Simulation summary

Within r2SCAN meta-GGA, the Cl-doped (10$\bar{1}$2)[1$\bar{2}$10] symmetric tilt GB in hcp Ru (replacing Ru at the most open boundary site, coverage of one solute atom per 0.69 nm²) (remark: this method missed its lab check) is found to have a ΔE$_{seg}$ (bulk Ru substitutional reference, negative = exothermic segregation) of -0.72 eV.
Ti⁻ formation from gaseous Ti(SH) by electron attachment with loss of neutral SH was studied in B2GP-PLYP-D3(BJ)//ωB97X-D3(BJ) (remark: not checked against measurements), where its thermodynamic threshold (T = 0 K) equals 3.15 eV.
An O atom (bonded to 1 In, 1 Ga and 1 Zn; 3.19 Å from the defect) at an O vacancy holding one H (charge +1; as H on metal; the missing O was bonded to 1 Ga and 3 Zn; nearest metals Ga at 1.9 Å, Zn at 2.1 Å, Zn at 2.7 Å, Zn at 3.3 Å and Zn at 3.4 Å) in low-density a-InGaZnO$_{4}$ model with ρ = 5.53 g·cm⁻³ was studied in r2SCAN meta-GGA (remark: not checked against measurements; a learned potential made the glass; without the cell's charged background, about 0.2 eV higher per unit of positive charge; with the core hole its sign may differ), where its O 1s XPS binding energy shift (initial-state approximation) referenced to the mean of all O sites in the defect-free film equals 0.26 eV and its initial-state chemical shift of the O 1s XPS binding energy from the same atom's defect-free value equals 0.10 eV.
Within PBEsol + Boltzmann transport with electron-phonon scattering, Li$_{2}$AuIn [#216] (remark: the same calculation in r2SCAN missed its lab check) is found to have a ρ$_{ph}$(295 K) of 8.70 micro-ohm cm and a λ$_{mfp}$ at 295 K, from ρλ/ρ$_{e}$-ph of 11.1 nm.
Within ωB97X-D3(BJ), the gas-phase protonolysis TS for RhCl(CO)$_{2}$ + HCOOH → Rh(HCOO)(CO)$_{2}$ + HCl (reaction path with spin multiplicity 1) is found to have a breaking Rh–Cl bond length of 2.45 angstrom, an order of the breaking rhodium-chlorine bond from Mayer analysis of 0.45, a breaking H–O bond length of 1.51 angstrom, an order of the breaking hydrogen-oxygen bond from Mayer analysis of 0.14, a length of the forming Rh–O bond of 2.04 angstrom and a MBO(Rh···O) for the bond being formed of 0.36.
Trichloro(cyclopentadienyl)hafnium adsorbed on a full inhibitor layer of butanethiol (bound by BuSH → C4H9* + S* + ½ H2; 2.7 per nm²) on clean W(110) surface (1.48 nm² slab cell, gas phase at 10 Pa) was studied in transition-state theory on r2SCAN+rVV10 (remark: not checked against measurements; with estimated vibrations), where its log10 of the equilibrium site occupancy (fraction of sites) by the intact molecule at 250 °C, neglecting reactions equals -7.3.
The removal of one surface atom as SiF4(g) on hydroxylated α-quartz SiO$_{2}$(0001) (9.7 geminal silanols/nm²) after adsorption of 4.2 HF/nm² (periodic surface cell, 1.44 nm² in area) was studied in r2SCAN+rVV10 (remark: not checked against measurements; a rebuilt layer, which a real surface needn't reach; an upper bound), where its energy of removal at the most favourable site found, using surface ligands where any are needed equals 3.58 eV.
Within ωB97M-V with measured sublimation enthalpies, the reaction MoO2I2(g) + Si2H6(g) → Mo(s) + 2 SiO(g) + 3 H2(g) + 2 I(g) (remark: this method missed its lab check) is found to have a reaction enthalpy at 298 K of 3.21 eV.
the aqueous cleavage of the Si-N bond of Si(NH2)3-NH2 (a cluster model of silicon nitride) by HF with H3O⁺ (3 further explicit waters, etchant at 1 mol/L, its parts already together, associative path) was studied in B3LYP-D4/C-PCM (remark: this method missed its lab check; ωB97M-V's Si-N barriers are far below those from measured etch rates), where its increase in Gibbs energy at 25 °C across the pair of points setting the barrier in ωB97M-V equals 45.1 kJ mol⁻¹.
Within r2SCAN meta-GGA, HfO$_{2}$ in the centrosymmetric orthorhombic Pbcn structure with vanadium substituting for 12.5% of the cations and nitrogen for 6.25% of the anions (relaxed lattice parameters and positions (zero stress), one Hf$_{28}$V$_{4}$O$_{60}$N$_{4}$ SQS, no configurational averaging) (remark: not checked against measurements) is found to have a shortest pseudocubic lattice parameter of 4.861 angstrom, a length of the middle pseudocubic axis of 5.174 angstrom and a longest pseudocubic lattice constant of 5.710 angstrom.
Within RPBE//rev-vdW-DF2, NH$_{3}$(ads) → NH$_{2}$(ads) + H(ads) on ε-TaN(10$\bar{1}$1) (N termination) (remark: not checked against measurements) is found to have an energy of reaction with all species adsorbed separately of -1.04 eV.
A Si atom (in C3H9Si; bonded to 3 C, and to N of the surface) of the adsorbed product of the step SiMe3(NMe2) → SiMe3* + NMe2* on AlN(10$\bar{1}$0) (clean surface) (coverage = 1.08/nm2) was studied in PBEsol ΔSCF on r2SCAN+rVV10 geometries (remark: not checked against measurements; the product may have lower forms), where its Si 2p3/2 binding energy minus that of Si coordinated by one N and 3 C in gas-phase N-(trimethylsilyl)dimethylamine equals -0.14 eV.